cesium zinc sulfide (Cs2Zn3S4) [C222] by DFT (r2SCAN) → ρ 4.26 g/cm³, formation energy ΔEcp relative to the most competing phases 38 meV atom⁻¹, cohesion energy 3.09 eV per atom; vs measured: Cs2Zn3S4 (Cs2Mn3S4 type, Ibam): density 4.22 g/cm³ (directly measured density)